Simulation summary

Within GGA-PBEsol, the (010) surface of CFe₂Sn₂Y₂ (space group C2/m) (8.1 Å thick layer) is found to have a mean nearest-neighbour (NN) spacing of 2.165 angstrom, a film thickness measured between the outermost atomic centers of 6.674 angstrom and a minimum interatomic distance of 1.736 angstrom.